DFT results

Calculations on a Pd atom occupying a Zn lattice site (PdZn) in wurtzite zinc monoxide (N↑ − N↓ equivalent to 2 μB at q = 0 and 1 μB at q = -1) with r2SCAN (remark: one charge would lose its carrier to a band; such energies were too low in their lab check) yield a vertical photoionization energy (electron release from charge -1) of 0.62 eV and a vertical emission energy if radiative (hole capture at charge -1) of 0.64 eV.
With ωB97M-V//r2SCAN+rVV10, we obtain for the reaction Al* + 3 F* + 2 THF(g) → Al vacancy + AlF3(THF)2(g) at a top Al atom (originally bonded to 3 O and 3 F) on fluorinated α-Al2O3(0001), θ(F) = 15.3 nm⁻² (simulation cell with a 1.37 nm² cross-section parallel to the surface) (remark: not checked against measurements) an overall reaction energy per atom removed of 2.13 eV.
With PBEsol on r2SCAN+rVV10 geometries, we obtain for a freestanding HfO2 membrane with (101) faces and 6 cation layers, derived from the polar oIII polymorph (Pca2_1) (polar along c, F⁻ addition (positive face) paired with O-to-F exchange (negative face), 1 of each per cell, in-plane area 36 Å²) (remark: not checked against measurements) a surface energy (mean of both faces, relative to the crystal and free HF and H2O at 0 K) of 1.05 J/m2, an energy relative to the bulk monoclinic (P21/c) phase and free HF and H2O at 0 K of 458.0 meV per cation, an energy of the crystal that it was cut from relative to the bulk monoclinic (P21/c) phase of 60.0 meV per cation, an energy change from the bare film (per pair of charges put on the faces, taking up HF and giving off H2O, negative if favorable) of -4.085 eV and a vacuum level at the polarization's positive face minus that at its negative face of -0.40 eV.
With r2SCAN+rVV10//rev-vdW-DF2, we obtain for the reaction cyclo[CCHCHCHCH]* → cyclo[CCCHCHCH]* + H* on Al/Sc-terminated Al3Sc(111) precovered with 13.8 Al per nm² (1.16 nm² of surface per periodic cell) (remark: not checked against measurements; the surface itself rearranges; an adsorbed state may be short-lived) a reaction energy (each species adsorbed separately) of 0.20 eV.
With r2SCAN, we obtain for a Zn atom (bonded to 4 O; 2.48 Å from the defect) at an O vacancy (charge +2; the missing O was bonded to 1 Ga and 2 Zn; nearest metals Zn at 2.2 Å, Ga at 2.3 Å, Zn at 2.5 Å, Zn at 3.1 Å and Ga at 3.7 Å) in low-density amorphous InGaZnO4 (5.53 g/cm³) (remark: not checked against measurements; a learned potential made the glass; without the cell's charged background, about 0.2 eV higher per unit of positive charge; with the core hole its sign may differ) an initial-state Zn 1s binding-energy shift (relative to its element's mean in the defect-free film) of 0.17 eV and an initial-state Zn 1s binding-energy shift (relative to the same atom without the defect) of 0.54 eV.
With B2GP-PLYP-D3(BJ)//ωB97X-D3(BJ), we obtain for gaseous NiO⁻ (quartet, anion of: nickel monoxide) (remark: the doublet is spin-contaminated, so the true gap may differ much; a ground state's spin is unsure) an electronic energy of the doublet relative to the quartet of 0.35 eV.
Calculations on a Ge atom occupying a Ru lattice site (GeRu) in RuSi (ruthenium monosilicide) (Pm-3m) with PBEsol + defect scattering theory (remark: not checked against measurements) yield a residual resistivity in the dilute limit of 4.44 μΩ cm per at.%.
Calculations on initially clean rutile TiO2(110) with 0.9 adsorbed HCl molecules per nm² (simulation cell with a 1.15 nm² cross-section parallel to the surface) with r2SCAN+rVV10 (remark: sensitive to the slab's thickness) yield a highest occupied level of the slab's upper half (relative to vacuum) of -8.03 eV and a lowest unoccupied level of the slab's upper half (relative to vacuum) of -5.37 eV.
With PBE0-D3(BJ)/SMD//B3LYP-D4, we obtain for aqueous H2O2 oxidation of the Si–H bond in the SiGe model cluster Si(GeH3)2(OH)–H (extra explicit H2O: 3, etchant: 1 mol/L, reaction type: multistep oxidation) (remark: this method missed its lab check; the change with temperature is unreliable) a log10 of the Eyring rate per bond in s⁻¹ (80 °C, 1 mol/L of etchant) of -4.0.
With optB88-vdW//rev-vdW-DF2, we obtain for breakdown of AlH(CH3)2F already adsorbed on Al/Ir-terminated IrAl(110) into AlH(CH3)F* and CH3* (remark: this method puts whole depositions too far uphill; a bond is so stretched that an adsorbate may be little more than its pieces) a reaction energy (each species adsorbed separately) of -0.36 eV.
With r2SCAN+rVV10, we obtain for lone Fe adatom on a suspended 1H-MoS2 sheet, one layer thick, where the three S columns around one ring are vacant (at its adsorption site) (remark: this method missed its lab check) a distance from the sheet's mid-plane of 1.63 Å.
Calculations on Na on C's site in C (Fd-3m) (charge +1, 2 unpaired electrons, no free-carrier scattering, 1e20 defects/cm³) with r2SCAN + T-matrix and Boltzmann transport (remark: this method missed its lab check on dopants that give free carriers; leaves out scattering by the defect's spin or reorientation; rough, as its spin state depends on the k-points) yield a reduction of the lattice thermal conductivity at 300 K of 76 % and an added thermal resistivity at 300 K of 1.4 m K/kW.
Calculations on CF4* on Rh(111) with rev-vdW-DF2 yield a longest F-C bond length within the adsorbate of 1.34 Å.
With HSE06 on r2SCAN+rVV10 geometries, we obtain for Al in place of Ti at the 180° domain wall on (100) in tetragonal BaTiO3 (with a and b clamped to SrTiO3, charge -1, defect at (0.5, 0.5, 0.5) of the non-polar parent's cell, one defect per 65 Å² of wall, wall moving held flat) (remark: not checked against measurements; uncorrected for its images' field, which can attract the wall; may not be converged with the cell's length) a barrier for the wall to step through the defect (easier direction) of 0.270 eV, a barrier for the wall to step through the defect (harder direction) of 0.271 eV, a highest overall climb for the wall to pass the defect (easier direction) of 0.421 eV and a highest overall climb for the wall to pass the defect (harder direction) of 0.422 eV.
Calculations on a substitutional Li impurity (LiGe) in diamond-cubic germanium (1E20 defects/cm3 of charge -3, Li shifted off its lattice site (interstitial-like, adjacent vacancy), phonon scattering by carriers not included) with r2SCAN + T-matrix and Boltzmann transport (remark: this method missed its lab check on dopants that give free carriers; rough, as its electronic state depends on the k-points; rough, as an atom is too loosely held to be harmonic; sensitive to a small gap between the defect's levels) yield a mean phonon-defect scattering rate from the mass change alone (0.5 THz) of 0.0086 ns⁻¹, a mean phonon-defect scattering rate from the mass change alone (1 THz) of 0.14 ns⁻¹, a mean phonon-defect scattering rate from the mass change alone (1.5 THz) of 0.77 ns⁻¹, a mean phonon-defect scattering rate from the mass change alone (2 THz) of 4.4 ns⁻¹, a mean phonon-defect scattering rate from the mass change alone (3 THz) of 29 ns⁻¹ and a mean phonon-defect scattering rate from the mass change alone (4 THz) of 45 ns⁻¹.
Calculations on bond scission in COH* yielding CO* + H* on hexagonal MoSi2(10-11) terminated by Si atoms with r2SCAN+rVV10//rev-vdW-DF2 (remark: not checked against measurements) yield a reaction energy (each species adsorbed separately) of -1.02 eV.
Calculations on the reaction AlMe3 → AlMe2* + Me* (AlMe3 = trimethylaluminium) on bare Cu(111) (0.88 nm² cell, gas at 10 Pa) with transition-state theory on r2SCAN+rVV10 (remark: this method missed its lab check on sticking probabilities; a lower path may exist; the product can fall back, so it assumes a further step that takes 1 s) yield a log10 of the net rate per site in s⁻¹, ignoring competing reactions (150 °C) of 0.2, a log10 of the net rate per site in s⁻¹, ignoring competing reactions (250 °C) of -2.2, a log10 of the net rate per site in s⁻¹, ignoring competing reactions (350 °C) of -3.8 and a log10 of the net rate per site in s⁻¹, ignoring competing reactions (450 °C) of -5.0.
With r2SCAN with spin–orbit coupling + Boltzmann transport with a constant mean free path, we obtain for LaAg3Al2 (P6/mmm) (r2SCAN structure) (remark: the same calculation in r2SCAN missed its lab check) an apparent carrier density from the size of the mean Hall coefficient at 295 K of 3.04 ×10²² cm⁻³ and a Hall mobility at 295 K per nm of mean free path of 1.41 cm²/(V s).
Calculations on the wurtzite polymorph of Al0.67Sc0.33N with P substituting for 2.08 of every 100 anions (σ = 0, single SQS configuration, Al32Sc16PN47) with HSE06 yield a longitudinal sound speed along c at open circuit of 8.85 km/s.
Calculations on a rearranged form of amorphous SiO2 with free OH, after adsorbing 2.8 HF per nm² (1.45 nm² cell) with HSE06//r2SCAN+rVV10 (remark: a rebuilt layer, which a real surface needn't reach; one patch of a glass that a learned potential made) yield a highest occupied level of the slab's upper half (relative to vacuum) of -9.54 eV and a lowest unoccupied level of the slab's upper half (relative to vacuum) of -2.02 eV.
Calculations on a C atom (bonded to H, 2 C and Ru, and to Ir of the surface) of intact adsorbed RuCp2 on Ir(111), with a quarter layer of O in fcc hollows (2×2) (coverage 0.98 per nm²) with PBEsol ΔSCF on r2SCAN+rVV10 geometries (remark: not checked against measurements; partly dissociated, with a bond stretched by over 18%) yield a core-level C 1s binding-energy shift (relative to C bonded to H, 2 C and Ru in gaseous RuCp2, after adding the adsorbate-free surface's work function) of 0.64 eV.
Calculations on an isolated pair of neutral Li and Ru atoms (lowest electronic state found) with scalar-relativistic r2SCAN yield a highest occupied orbital energy (0.8 Å apart) of -5.27 eV, a highest occupied orbital energy (0.9 Å apart) of -5.03 eV, a highest occupied orbital energy (1 Å apart) of -4.76 eV, a highest occupied orbital energy (1.1 Å apart) of -4.50 eV, a highest occupied orbital energy (1.2 Å apart) of -4.24 eV and a highest occupied orbital energy (1.3 Å apart) of -4.02 eV.
Calculations on an Mg adatom on Mg(0001) with RPBE (remark: the same calculation in r2SCAN+rVV10 missed its lab check on metal adatoms) yield an adsorption energy from the free atom (negative if bound) of -0.511 eV.
With RPA@PBEsol//r2SCAN+rVV10, we obtain for InMe3 adsorbed on bare Si(100), with buckled dimers (p(2×2)) (coverage 0.85 per nm², intact) (remark: not checked against measurements; at best metastable, as a reacted form is lower in r2SCAN+rVV10) an adsorption energy (negative if bound) of -0.50 eV.
Calculations on the gas-phase reaction P(SiH3)3 → P(SiH3)2 + SiH3 with ωB97M-V//PBE0-D3(BJ) yield a bond dissociation enthalpy at 298 K of 314.1 kJ/mol, a Gibbs energy of reaction at 298 K and 1 bar of 264 kJ/mol, a Gibbs energy of reaction at 500 K and 1 bar of 229 kJ/mol and a Gibbs energy of reaction at 700 K and 1 bar of 194 kJ/mol.
Calculations on gaseous AlOCl (name: chlorooxoaluminium) with ωB97X-D3(BJ) yield a Hirshfeld charge on the Al atom of 0.71 e, a Hirshfeld charge on the O atom of -0.58 e and a Hirshfeld charge on the Cl atom of -0.13 e.
Calculations on the V_Al–H complex in V2AlC (vanadium aluminium carbide) (P6_3/mmc) (H in 3-fold V coordination) with r2SCAN+rVV10 on rescaled r2SCAN geometries (remark: not checked against measurements) yield a binding energy of interstitial H to the vacancy (positive if they attract, without zero-point energy) of 1.10 eV and a binding energy of interstitial H to the vacancy (positive if they attract, with zero-point energy from r2SCAN) of 1.07 eV.
With RPBE on rescaled r2SCAN geometries, we obtain for a free-standing 1.41 nm thick (110) film of Nb (Im-3m) (6 atomic layers) a density of states at the Fermi level of 1.39 states/(eV atom).
Calculations on Ge-doped wurtzite AlN with Ge on 6.25% of cation sites and charge-compensating vacancies on 2.08% of cation sites (σ = 0, single SQS configuration, Al44Ge3N48) with LDA yield a static permittivity perpendicular to c (at fixed strain) of 8.26 and a static permittivity along c (at fixed strain) of 10.51.
Calculations on a neutral Mg atom interacting with a neutral Fe atom in vacuum (lowest state found, E(AB) − E(A) − E(B)) with scalar-relativistic LDA (remark: not checked against measurements) yield an interaction energy (1 Å apart) of 53.24 eV, an interaction energy (1.1 Å apart) of 33.19 eV, an interaction energy (1.2 Å apart) of 21.01 eV, an interaction energy (1.3 Å apart) of 13.50 eV, an interaction energy (1.4 Å apart) of 8.848 eV and an interaction energy (1.5 Å apart) of 5.861 eV.
With PBE0-D3(BJ) on r2SCAN+rVV10 geometries, we obtain for one He atom in organosilicate glass (SiCOH) with two methyl groups to three Si (modelled as Si27C18O45H54) (at one cell's lowest site, centred 3 Å from the nearest atom of the undisturbed glass, closest contact He to H 3.01 Å) (remark: not checked against measurements; the glass is a bond-switching model) a solution energy (from the free gas, negative if bound) of -0.05 eV.
Calculations on a 4-layer stack of BN in Ab Ba Ac Ca stacking (stacking listed bottom to top, anions in uppercase) with rev-vdW-DF2 (remark: not checked against measurements) yield a lattice constant (fixed at the lone layer's) of 2.509 Å, an interlayer binding energy (per interface) of 21.04 meV/Å², an electrostatic potential step (vacuum above minus below) of 142.6 mV and an out-of-plane 2D polarization (positive upward) of 1.263 pC/m.